Pd$_{2}$Sn$_{3}$ (P6$_{3}$/mmc, No. 194) (-4.5% biaxial strain in the (10-10) plane, other dimensions held) was studied in r2SCAN meta-GGA, where its mean distance to the nearest neighbour equals 2.652 Å, its shortest distance from Sn to its first shell of neighbours equals 2.619 Å and its longest distance from Sn to its first shell of neighbours equals 3.433 Å.
C$_{6}$H$_{11}$NO$_{2}$ (P$\bar{1}$, No. 2) (+1.5% uniaxial strain along [010], other dimensions held) was studied in r2SCAN+D3(BJ), where its mean distance to the nearest neighbour equals 1.106 Å, its shortest distance from O to its first shell of neighbours equals 1.256 Å and its longest distance from O to its first shell of neighbours equals 1.266 Å.
Within r2SCAN meta-GGA, In$_{4}$AuSb$_{5}$ (R$\bar{3}$m, No. 166) (on the lattice of In4GaSb5) is found to have a mean distance to the nearest neighbour of 2.952 Å and a mean distance from the Au site to its 6 nearest neighbours of 2.823 Å.
Zn$_{2}$InBi$_{2}$ (I4/mmm, No. 139) (on the lattice of Zn2InSb2) was studied in r2SCAN meta-GGA, where its mean distance to the nearest neighbour equals 2.940 Å and its mean distance from the Bi site to its 4 nearest neighbours equals 2.815 Å.
Within r2SCAN meta-GGA, Tl$_{4}$SnSe$_{8}$ (R3m, No. 160) (-2.25% uniaxial strain along [0001], other dimensions held) is found to have a mean distance to the nearest neighbour of 2.696 Å, a shortest distance from Se to its first shell of neighbours of 2.641 Å and a longest distance from Se to its first shell of neighbours of 2.919 Å.
Within r2SCAN meta-GGA, BaCu$_{2}$InSe$_{3}$S (Cm, No. 8) (-4.5% uniaxial strain along [010], other dimensions held) is found to have a mean distance to the nearest neighbour of 2.493 Å, a shortest distance from Ba to its first shell of neighbours of 3.115 Å and a longest distance from Ba to its first shell of neighbours of 3.389 Å.
Within HSE06 hybrid DFT, Ba6MoWO12 (R-3) (+2% biaxial strain in the (10-10) plane, other dimensions held) is found to have a mean distance to the nearest neighbour of 2.155 Å, a shortest distance from Ba to its first shell of neighbours of 2.640 Å and a longest distance from Ba to its first shell of neighbours of 2.848 Å.
Within r2SCAN meta-GGA, AgCrRh$_{2}$ (P4/mmm, No. 123) (on the lattice of MgCrRh2) is found to have a mean distance to the nearest neighbour of 2.593 Å and a mean distance from the Ag site to its 14 nearest neighbours of 2.876 Å.